carbon-doped polar orthorhombic HfO2 (space group Pca2_1), C on 1.56% of anion sites, compensating V_O on 1.56% of O sites, stress-free Hf32CO62 supercell, uniform ferroelectric switching through the tetragonal phase
functional: HSE06 on r2SCAN+rVV10 geometries
remark: not checked against measurements
switching barrier: 47.4 meV per formula unit

O_i near the SiO2/GaN interface, both polar faces of GaN, 5.1 Å into the GaN from interface 2, the N face, (000-1), of GaN against SiO2, bonded to 4 Ga at charge +2, bonded to 3 Ga at charge -2
functional: TASK
remark: one site in one model; a metastable level in HSE06; the same calculation in HSE06 missed its lab check
transition level above valence band of GaN (0/-1): 2.87 eV
transition level above valence band of GaN (-1/-2): 1.67 eV

amorphous In-Ga-Zn oxide (In:Ga:Zn = 1:4:1), O atom (of a hydroxyl; neighbours Ga at 1.94 Å (which has 5 O), Ga at 1.95 Å (5 O); H at 0.969 Å; 0.97 Å from the defect) at interstitial H (charge +1; as a hydroxyl; nearest metals Ga at 2.5 Å, Ga at 2.6 Å, Ga at 2.6 Å, Ga at 3.1 Å and Ga at 3.2 Å)
functional: r2SCAN with a full core hole
remark: such values missed their lab check; a learned potential made the glass
shift of the onset of the O K-edge absorption (relative to the same atom without the defect): 1.16 eV
shift of the centroid of the O K-edge absorption (relative to the same atom without the defect): 0.61 eV

non-crystalline In–Ga–Zn oxide with [In]:[Ga]:[Zn] = 2:3:1, In atom (bonded to 6 O; 3.87 Å from the defect) at interstitial H (charge -1; as H on metal; nearest metals Ga at 1.6 Å, In at 2.0 Å, Zn at 3.0 Å, Ga at 3.1 Å and In at 3.5 Å)
functional: LAK on r2SCAN geometries
remark: such values missed their lab check, which had only other elements; a learned potential made the glass; usually not the lowest form at this charge; includes a lasting rearrangement of the glass; the sign means little, as η is near 1
quadrupole coupling C_Q of ¹¹⁵In: -128 MHz